First-principles data

We ran r²SCAN on cubic SnAgHf [F-43m] and found that its computed band gap is 0.0 eV. We ran DD-r²SCANH with spin-orbit coupling on Ac2TeI4 [C2/m] and found that its computed band gap is 2.6 eV. When rhombohedral Tc2NiMgO6 [R32] is calculated with r²SCAN+U, the computed band gap is 1.7 eV. When orthorhombic AgRb3O2 [Ibam] is calculated with HSE06, the computed band gap is 2.9 eV. We ran GGA-PBE on TiV2Co3Sb3 [Imm2] and found that its computed band gap is 0.0 eV. When cubic Pb2RbCsI6 [Fm-3m] is calculated with HSE06, the computed band gap is 1.8 eV. When Ba2SrHf2O7 [I4/mmm] is calculated with r²SCANh, the computed band gap is 5.0 eV. As measured, TiCs2Br6 (Fm-3m) has a band gap of 1.8 eV (vacancy-ordered perovskite, direct). When cubic TiCs2Br6 [Fm-3m] is calculated with HSE06, the computed band gap is 2.8 eV. When orthorhombic PtRb2S2 [Immm] is calculated with an optimally tuned hybrid with spin-orbit coupling, the computed band gap is 3.0 eV. When Mn5FeC3 [Cm] is calculated with r²SCAN, the computed band gap is 0.0 eV. When tetragonal Ni4Ti3Sb4 [I-42m] is calculated with HSE06, the computed band gap is 0.8 eV. We ran HSE06 on monoclinic K2COS2·2H2O [C2] and found that its computed band gap is 4.0 eV.